Calculations on CoNi2Cu (space group R3m) with r²SCAN yield a saturation magnetization of 0.87 T and a spin polarization at the Fermi level of -64 %.
With r²SCAN, we obtain for NbSbO4 (space group Pnna) a modulus of rigidity of 33.3 GPa, an elastic modulus (E) of 88.6 GPa, a Poisson ratio of 0.33, a mass per unit volume of 5.58 g/cm³, a bulk modulus under hydrostatic loading of 85.0 GPa and a universal anisotropy index A^U of 3.3. In experiments on NbSbO4 (stibiocolumbite, Pna21), the density is 5.68 g/cm³ (calculated from unit cell, X-ray).
With r²SCAN+rVV10, we obtain for Y5Sb4Te (space group I4/mmm) a first-neighbor distance r(Y–Sb) of 3.03 Å and a first-neighbor distance r(Y–Te) of 3.09 Å.
With HSE06, we obtain for Cs₃Tl₂Br₅Cl₂ (space group No. 139) a calculated SOC-corrected band gap of 0.00 eV.
Calculations on Ca2Zn2Ge (space group C2/m) with r²SCAN yield an unscreened Drude plasma energy of 3.07 eV, a minimum principal-axis bare plasma energy ħω_p,min of 2.36 eV, a lowest plasmon energy of 12.35 eV, a solar absorptance at zero transmittance of 49 %, a VLT (10 nm film) of 28 % and a spectral width of the indefinite-permittivity range of 0.00 eV.
With r²SCAN+U+rVV10, we obtain for Cs₂AgCuBr₄Cl₂ (space group No. 139) a wavelength of the dip in reflectivity of 400 nm and a reflectance R(λ_dip) of 3 %.
Calculations on UAuSn (space group P63/mmc) with r²SCAN yield a Drude plasma frequency of 1.74 eV, a root-mean-square Fermi velocity of 2.96 ×10⁵ m/s, a ρ0λ product of 51.2 ×10⁻¹⁶ Ω m², a lowest plasma frequency ωp of 1.60 eV, an ωp,max of 1.81 eV and a ρλ product along the best axis of 49.4 ×10⁻¹⁶ Ω m².
Calculations on KPbMoF6 (space group P-31c) with r²SCAN+U yield a mh* (ab plane) of 27 mₑ.
Calculations on Cu6SnGe (space group P-6m2) with r²SCAN yield a wavelength of the dip in reflectivity of 450 nm and a reflectance R(λ_dip) of 51 %.
Calculations on Ti5Mn3 (space group P4/mmm) with r²SCAN yield a modulus of rigidity of 38.7 GPa, an elastic modulus (E) of 105 GPa, a Poisson ratio of 0.36, a mass per unit volume of 5.81 g/cm³, a bulk modulus under hydrostatic loading of 122 GPa and a universal anisotropy index A^U of 2.4.
Calculations on TiMnCu₄Al₂ intermetallic (space group No. 123) with r²SCAN yield an atomic volume of 13 Å3/atom.
With r²SCAN, we obtain for LiSc₂MgHg₄ intermetallic (space group No. 166) a calculated band gap of 0.0 eV.
Calculations on C6H4Cl2N2O (space group C2/c) with HSE06 yield a calculated band gap of 3.8 eV.
Calculations on C₁₂H₂₁NO (space group No. 2) with r²SCAN+rVV10 yield a first-neighbor distance r(H–O) of 0.97 Å, a first-neighbor distance r(C–H) of 1.09 Å, a first-neighbor distance r(C–N) of 1.15 Å, a first-neighbor distance r(C–O) of 1.43 Å and a first-neighbor distance r(C–C) of 1.46 Å.
With HSE06, we obtain for RbMgPuTe3 (space group P21/m) a calculated minimum direct band gap of 1.92 eV.
With r²SCAN, we obtain for Ca₃Cu₂Ge₃ (calcium copper germanide) (space group No. 63) a Drude plasma frequency of 3.29 eV, a root-mean-square Fermi velocity of 4.81 ×10⁵ m/s, a ρ0λ product of 22.8 ×10⁻¹⁶ Ω m², a lowest plasma frequency ωp of 2.47 eV, an ωp,max of 4.25 eV and a ρλ product along the best axis of 14.0 ×10⁻¹⁶ Ω m².
With r²SCAN, we obtain for Zr₂PdPt₅ intermetallic (space group No. 55) a Fermi-level DOS including spin-orbit effects of 0.12 per eV per atom.
Calculations on YMgGa₄ intermetallic (space group No. 71) with r²SCAN yield an electronic density of states at the Fermi level N(EF) of 0.30 per eV per atom.
With r²SCAN, we obtain for BaSrTiS₄ (barium strontium titanium sulfide) (space group No. 11) a band gap Eg neglecting spin-orbit coupling (r2SCAN) of 2.51 eV.
With r²SCAN+rVV10, we obtain for La₃C₂Br₃ (space group No. 20) a formation energy from the elements of -1.5 eV atom⁻¹.
With r²SCAN shifted to the HSE06 gap + spin-orbit coupling, we obtain for NaPbInF₆ (sodium lead indium fluoride) (space group No. 102) an ordinary refractive index at 589 nm of 1.57 and a real part of the refractive index for E ∥ c at 589 nm of 1.61.
With r²SCAN, we obtain for BaIrZn₂Ga intermetallic (space group No. 123) (remark: metallic, and in good metals electrons carry most of the heat) a Pugh ratio (K/G) of 2.19, a longitudinal sound velocity vL of 4.14 km/s, a sound velocity vT (shear mode) of 2.20 km/s, an average speed of sound of 2.46 km/s, a Debye temp. of 258 K and a minimum lattice contribution to the thermal conductivity of 0.59 W/m-K.
With r²SCAN+rVV10, we obtain for La₄SiBiSe₂ (space group No. 10) a Fermi-level DOS including spin-orbit effects of 0.31 per eV per atom.
Calculations on CoVTe₄ (cobalt vanadium telluride) (space group No. 10) with r²SCAN+rVV10 yield a magnitude of the V quadrupole coupling constant of 5.12 MHz and a maximum vanadium nuclear quadrupole resonance (NQR) frequency of 1.04 MHz.